DFT results

ordered HgTe0.5S0.5 (P-4m2) by DFT-LDA (remark: doubtful: it includes the strain energy of another functional's geometry) => excess enthalpy over a mechanical mixture of F-43m HgTe and F-43m HgS 31.10 meV/atom